wurtzite zinc(II) oxide (space group No. 186), complex of Ag on the Zn site and a vacant O site, charge 0, spin 1/2, about Cs symmetry, nucleus: O with 4 Zn at 1.94 to 2.00 Å, 4.35 Å from the atom with the most spin, mean of 2 alike
functional: r2SCAN on HSE06 geometries
remark: this charge is never the stable one; in a test radical the isotropic part was over 25% off the all-electron value
isotropic ¹⁷O hyperfine coupling a: -9.95 MHz
axial ¹⁷O hyperfine coupling b (A∥ = a + 2b): -4.16 MHz

Zr adatom on the C49 ZrSi2(130) slab terminated by a layer of Si atoms, unreconstructed, termination with the lowest surface energy
functional: DFT-r2SCAN
remark: not checked against measurements; its lowest form is Si vacancy plus Si adatom plus Zr adatom; a lower path may exist; may depend on the cell's size; uses lower magnetic states in which it wasn't relaxed; this ideal face wouldn't be stable in equilibrium
Vineyard attempt frequency (along [001]): 64 THz
magnitude of the saddle's imaginary frequency (along [001]): 4.1 THz

shorted MIM structure of (001)-oriented P4mm PbTiO3 with (110)-oriented, oxygen-terminated IrO2 plates, 11 cation planes thick, ending in TiO2, rutile IrO2 strained to fit the film, abrupt single-domain model
functional: HSE06 band edges on the r2SCAN+rVV10 line-up
remark: this method missed its lab check; an electrode reconstructed; a band edge is near the Fermi level in r2SCAN+rVV10, so carriers may spill into the film
electron barrier (interface that the polarization points away from): 2.26 eV
electron barrier (interface that the polarization points toward): 1.80 eV
hole barrier (interface that the polarization points away from): 0.64 eV
hole barrier (interface that the polarization points toward): 1.10 eV

an SnS-type monolayer of SnSiTe2 (Si and Te above, Sn and Te below), in a form with the polar displacement turned along the zigzag axis, on the polar form's lattice
functional: DFT (LDA)
remark: not checked against measurements
energy relative to the polar form: 33.18 meV per 4-atom cell